Calculated properties

According to PBEsol, Ag1 Al4 Cs3 O8 (space group P-1) has a bulk modulus of 26 GPa.
At the r²SCAN+U level, Mo1 O4 Pb2 (space group P2₁/c) (remark: without scattering by spins) shows a lattice thermal conductivity along a at 300 K by the Boltzmann equation in r2SCAN+U of 7.45 W/(m K), a lattice thermal conductivity along b at 300 K by the Boltzmann equation in r2SCAN+U of 1.43 W/(m K), a lattice thermal conductivity along c at 300 K by the Boltzmann equation in r2SCAN+U of 1.81 W/(m K), a lattice thermal conductivity in its best direction at 300 K by the Boltzmann equation in r2SCAN+U of 7.46 W/(m K) and a mean lattice thermal conductivity with one isotope of each element at 300 K by the Boltzmann equation in r2SCAN+U of 3.58 W/(m K).
According to r²SCAN, Nb17 O16 Tc8 V6 (space group P4mm) has a shear modulus of 140 GPa and a Young's modulus of 356 GPa.
At the r²SCAN+rVV10 level, Sn2 Te3 (space group R-3m) shows a density of 6.50 g/cm³, an energy above competing phases of 0 meV/atom, a cohesive energy of 3.12 eV/atom and a states at Fermi level of 0.45 per eV per atom.
According to r²SCAN, As4 Th3 (0 0 1) (space group Pnma) has a surface energy of 0.81 J/m2.
According to r²SCAN, P1 S1 Ta1 W1 (space group Pmm2) has a volume of 15.0 Å³/atom.
At the Boltzmann equation in r²SCAN level, Si15As11 (space group P2/m) (temperature: 300) shows a mean width of the phonons, as a share of their frequency, in r2SCAN at 300 K of 0.3 % and a share of the lattice thermal conductivity that is tunnelling between modes at 300 K by the Boltzmann equation in r2SCAN of 1.00 %.
At the a model fitted to full electron-phonon transport (PBEsol, on bands fitted to HSE06's, with spin-orbit coupling) level, Be3 Cd1 Se4 (space group Pmn2₁) (carriers: holes) shows a best power factor with holes, as a mean over directions, by a model fitted to full matrix elements of 7.3 μW/(cm K²).